r2SCAN run on tetratin triphosphide (Sn4P3) (space group R-3m) finished: electrical resistivity at 300 K = 21.6 micro-ohm cm
PBEsol run on Ti5CN4 (space group R-3m) finished: electrical resistivity at 300 K = 16.0 micro-ohm cm